DFT results

## amorphous ternary oxide containing indium and zinc in a mole ratio of 2 to 1, In atom (bonded to 5 O; 3.05 Å from the defect) at interstitial H (charge -1; as H on metal; nearest metals In at 1.9 Å, In at 2.0 Å, Zn at 2.9 Å, In at 3.1 Å and In at 3.1 Å)
LAK on r2SCAN geometries results
remark: such values missed their lab check, which had only other elements; a learned potential made the glass; usually not the lowest form at this charge
¹¹⁵In quadrupole coupling C_Q (eQV_zz/h): 197 MHz